DFT results

[r²SCAN molecular dynamics] Cl-terminated Si(100)-(2×1) (one Cl per dimer atom), one impact of a neutral 75 eV Ar atom, θin = 0°, aimed 0.1 Å from the topmost atom, here Cl, along a line 0.10 Å from Cl 1.9 Å above the top and 0.67 Å from Si in the top level, surface at 0 K, depth below the host's top atom, negative if above (remark: the slab is thin for this impact; one trajectory, not a mean): depth of the projectile (at 37.2 fs) = -2.72 Å, depth of the projectile (at 69.6 fs) = -2.77 Å, depth of the projectile (at 152.2 fs) = -3.18 Å, depth of the projectile (at 236.2 fs) = -3.85 Å, depth of the projectile (at 278.2 fs) = -4.25 Å, depth of the projectile (at 362.2 fs) = -5.26 Å
[r²SCAN molecular dynamics] clean W(110) dosed with 14.2 F atoms per nm², one impact of a neutral 25 eV Ar atom, incident along the normal, aimed at a point 0.1 Å from the middle of the widest gap between the top atoms, on a line that passes 1.92 Å from F 1.6 Å above the top and 1.74 Å from F 1.2 Å above the top, slab at 0 K, depths below the host's highest atom, negative above it (remark: one trajectory, not a mean): depth of the projectile (at 40.9 fs) = -1.26 Å, depth of the projectile (at 51.5 fs) = -1.75 Å, depth of the projectile (at 61.9 fs) = -2.37 Å, depth of the projectile (at 71.9 fs) = -3.01 Å, depth of the projectile (at 81.7 fs) = -3.65 Å, depth of the projectile (at 91.6 fs) = -4.29 Å
[r²SCAN molecular dynamics] adsorbate-free Si₀.₅Ge₀.₅(100) with p(2×2) dimer buckling, one impact of a neutral 15 eV Ar atom, impinging along the normal, 0.1 Å from the highest Si atom, its line 0.10 Å from an Si 0.9 Å down and 1.97 Å from an Ge 3.1 Å down, 0 K slab, depth counted downward from the host's highest atom, negative above it (remark: one trajectory, not a mean): depth of the projectile (at 1.3 fs) = -3.04 Å, depth of the projectile (at 8.9 fs) = -2.39 Å, depth of the projectile (at 16.6 fs) = -1.74 Å, depth of the projectile (at 24.6 fs) = -1.09 Å, depth of the projectile (at 34.1 fs) = -0.49 Å, depth of the projectile (at 36.2 fs) = -0.42 Å
[r²SCAN molecular dynamics] free monolayer of h-BN, one impact of a neutral 50 eV Ar atom, incident at 75° from the normal, on a line that passes 1.75 Å from N at the top and 1.78 Å from B at the top, slab at 0 K, depths below the host's highest atom, negative above it (remark: one trajectory, not a mean): depth of the projectile (at 108.9 fs) = -3.57 Å
[r²SCAN molecular dynamics] clean Mo(110) surface, one impact of a neutral 35 eV Ar atom, normal incidence, aimed 0.1 Å from the topmost Mo atom, impact parameters 0.10 Å to top-layer Mo and 1.47 Å to Mo lying 2.1 Å below the top, slab temperature 0 K, depth measured from the topmost host atom (negative above it) (remark: one trajectory, not a mean): depth of the projectile (at 34.5 fs) = -1.62 Å, depth of the projectile (at 44.6 fs) = -2.23 Å, depth of the projectile (at 54.7 fs) = -2.87 Å, depth of the projectile (at 64.8 fs) = -3.50 Å
[r²SCAN molecular dynamics] bare monoclinic HfO2(-111), one impact of a neutral 25 eV Ar atom, incident at 75° from the normal, on a line that passes 1.67 Å from Hf 0.9 Å below the top and 1.94 Å from O 0.4 Å below the top, slab at 0 K, depths below the host's highest atom, negative above it (remark: one trajectory, not a mean): depth of the projectile (at 1.2 fs) = -3.15 Å, depth of the projectile (at 7.1 fs) = -2.98 Å, depth of the projectile (at 13 fs) = -2.81 Å, depth of the projectile (at 18.9 fs) = -2.64 Å, depth of the projectile (at 24.8 fs) = -2.47 Å, depth of the projectile (at 30.7 fs) = -2.30 Å
[r²SCAN molecular dynamics] bare Cu(110), one impact of a neutral 25 eV Ar atom, incident along the normal, on a line that passes 1.25 Å from Cu at the top and 1.01 Å from Cu 1.1 Å below the top, slab at 0 K, depths below the host's highest atom, negative above it (remark: one trajectory, not a mean): depth of the projectile (at 1.2 fs) = -3.77 Å, depth of the projectile (at 7.1 fs) = -3.12 Å, depth of the projectile (at 13 fs) = -2.47 Å, depth of the projectile (at 19 fs) = -1.82 Å, depth of the projectile (at 25.1 fs) = -1.18 Å, depth of the projectile (at 32.3 fs) = -0.56 Å
[r²SCAN molecular dynamics] unpassivated a-Al₂O₃, one impact of a neutral 35 eV Ar atom, normal incidence, aim offset 0.1 Å from the highest Al atom, miss distances 0.10 Å from Al 0.5 Å under the top and 1.69 Å from O at the top, slab 0 K, depth below the host's highest atom, negative above (remark: one trajectory, not a mean; a learned potential made the glass): depth of the projectile (at 71.3 fs) = -0.94 Å, depth of the projectile (at 95.1 fs) = -1.29 Å, depth of the projectile (at 120.7 fs) = -1.67 Å
[r²SCAN molecular dynamics] GaN(0001), with three Cl for every four top Ga atoms, one impact of a neutral 35 eV Ar atom, incident along the normal, aimed at a point 0.1 Å from the highest atom, which is Cl, on a line that passes 0.13 Å from Cl 2.1 Å above the top and 0.40 Å from Ga at the top, slab at 0 K, depths below the host's highest atom, negative above it (remark: one trajectory, not a mean): depth of the projectile (at 1 fs) = -5.77 Å, depth of the projectile (at 6 fs) = -5.12 Å, depth of the projectile (at 11 fs) = -4.47 Å, depth of the projectile (at 16.3 fs) = -3.83 Å, depth of the projectile (at 21.5 fs) = -3.34 Å, depth of the projectile (at 26.1 fs) = -3.14 Å
[r²SCAN molecular dynamics] rearranged form of amorphous Si3N4 with F and NH, one impact of a neutral 5 eV O atom, incident along the normal, aimed at a point 0.1 Å from the highest Si atom, on a line that passes 0.69 Å from F 0.6 Å above the top and 0.10 Å from Si 0.8 Å below the top, slab at 0 K, depths below the host's highest atom, negative above it (remark: one trajectory, not a mean; a learned potential made the glass): depth of the projectile (at 67.2 fs) = -0.09 Å, depth of the projectile (at 70.2 fs) = -0.03 Å, depth of the projectile (at 121.2 fs) = -0.46 Å, depth of the projectile (at 143.7 fs) = -0.31 Å, depth of the projectile (at 181.2 fs) = -0.10 Å, depth of the projectile (at 257.7 fs) = -0.08 Å
[r²SCAN molecular dynamics] α-cristobalite SiO₂(101) at a coverage of 4.9 F/nm², one impact of a neutral 50 eV Ar atom, normal incidence, aim point 0.1 Å from the highest-lying Si, line–atom distances 0.72 Å (F, 1.3 Å above top) and 0.10 Å (Si, 0.1 Å below top), 0 K slab, depth = distance below the highest host atom, negative when above (remark: one trajectory, not a mean): depth of the projectile (at 0.8 fs) = -4.47 Å, depth of the projectile (at 5 fs) = -3.82 Å, depth of the projectile (at 9.2 fs) = -3.17 Å, depth of the projectile (at 13.5 fs) = -2.55 Å, depth of the projectile (at 16.1 fs) = -2.22 Å, depth of the projectile (at 19.2 fs) = -1.90 Å